r²SCAN predicts that W5Mo [Cmmm] has a density of states within about 0.2 eV of the Fermi level of 0.431 states/eV per atom. GGA-PBEsol predicts that a (010)-oriented surface of HfTiNbN₃ [Imm2] (8.7-Å-thick slab) has a density of states within about 0.2 eV of the Fermi level of 0.437 states/eV per atom.